hafnium tungsten nitride HfWN₂ (space group P6̄m2, #187), (112̄0) slab, 7.3 Å film / DFT (PBEsol) / calculated energy gap 0.0 eV